First-principles data

compound & space group & theory & theoretical bandgap energy [eV] \\
\hline
rhombohedral AlBiSe$_{3}$ & R3c, no. 161 & GGA-PBEsol & 0.98 \\
rhombohedral KLiO$_{6}$Ta$_{2}$ & R3, no. 146 & r2SCAN meta-GGA & 3.02 \\